DFT results

According to GW (G0W0 from r²SCAN), BeHg₂ZnTe₄ in R3m, no. 160 (ε_biax = +2.4% in the (101̄0) plane) has a theoretical band gap of 0.5 eV.
According to vdW-DF3-opt1, CsMg4Sb3 in P4/mmm has a theoretical band gap of 0.9 eV.
According to HSE06+D3(BJ), InS₃ in P1, no. 1 has a theoretical band gap of 2.0 eV.
At the HSE06+D3(BJ) level, TaTe₂H in R3m, no. 160 shows a theoretical band gap of 1.8 eV.
According to ωB97X, NaLiMgS₂ in P3m1, no. 156 has a theoretical band gap of 8.9 eV.
At the PBEsol+SOC level, FeNbF₆ in Fm3̄m, no. 225 (ε_biax = -1% in the (001) plane) shows a theoretical band gap of 0.0 eV.
Experimentally, unstrained LuPO4 (I41/amd) has a band gap of 8.3 eV. According to GGA-PBEsol, zircon-type lutetium phosphate (uniaxially strained by +3% along [001], zero transverse strain) has a theoretical band gap of 5.7 eV.
According to TASK, tetragonal scheelite lutetium niobate has a theoretical band gap of 4.7 eV.
In experiments on CaTa2O6 (phase not stated), the band gap is 4.0 eV. According to HISS, calcium metatantalate in C2/m, no. 12 has a theoretical band gap of 6.7 eV.
According to HLE17, Cu₂SnTe₃ in Imm2, no. 44 (ε_biax = +1% in the (010) plane) has a theoretical band gap of 0.0 eV.
According to LDA, ZrAuIn in P63mc has a theoretical band gap of 0.0 eV.
At the GW (G0W0 from r²SCAN) level, Be2Cd2Se3Te in Pm shows a theoretical band gap of 1.8 eV.